Simulation summary

| crystal | symmetry | system | method | remark | surface energy [J/m²] |
|---|---|---|---|---|---|
| (100) orthorhombic Al$_2$Mg surface | Cmcm | 4.2 Å thick layer | r2SCAN | doubtful: it includes the strain energy of another functional's geometry | 0.94 |
| (0001) rhombohedral GaInO$_3$ surface | R$\bar{3}$ | 19.1 Å thick layer | PBE | - | 1.00 |
| NaSnS2 | R-3m | (11-20) surface, 7.7 Å film | SevenNet-l3i5 (machine-learned potential) | - | 0.06 |
| Mn2B | I4/mcm | (101) surface, 4.8 Å film | BLYP | doubtful: it includes the strain energy of another functional's geometry | 2.87 |
| (0001) quartz-type GeO$_2$ surface | - | 9.6 Å thick layer | PBE | - | 0.50 |
| (11$\bar{2}$0) hexagonal LiPd surface | P$\bar{6}$m2 | 8.2 Å thick layer | PBE | doubtful: it includes the strain energy of another functional's geometry | 1.13 |
| (100) tetragonal HfOSi surface | P4/nmm | 4.9 Å thick layer | PBEsol | - | 1.52 |
| (11$\bar{2}$0) trigonal AlBaHSi surface | P3m1 | 6.5 Å thick layer | PBEsol | - | 0.96 |
| (11$\bar{2}$0) trigonal As$_2$In$_3$P surface | P3m1 | 4.3 Å thick layer | PET-OMAD-S (machine-learned potential) | - | 0.49 |
| (010) orthorhombic Al$_2$As$_3$Ga surface | Imm2 | 6.1 Å thick layer | PET-MAD-S 1.6 (machine-learned potential) | - | 0.91 |
| (111) L12 FePt$_3$ surface | - | 4.5 Å thick layer | r2SCAN | not the ground state; doubtful: it includes the strain energy of another functional's geometry | 1.75 |
| (0001) hexagonal K$_3$P surface | P6$_3$/mmc | 10.1 Å thick layer | PET-OMat-S (machine-learned potential) | - | 0.19 |
| (010) monoclinic ordered In$_{0.5}$Ga$_{0.5}$As surface | Cm | 4.1 Å thick layer | PBEsol | - | 0.49 |
| (110) chalcopyrite As$_2$CdGe surface | - | 8.4 Å thick layer | PBEsol | - | 0.57 |
| NaMoO2 | R-3m | (11-20) surface, 7.1 Å film | PET-OMAD-S (machine-learned potential) | - | 1.11 |
| (11$\bar{2}$0) rhombohedral ordered In$_{0.4}$Ga$_{0.6}$As surface | R3m | 4.1 Å thick layer | r2SCAN | doubtful: it includes the strain energy of another functional's geometry | 0.48 |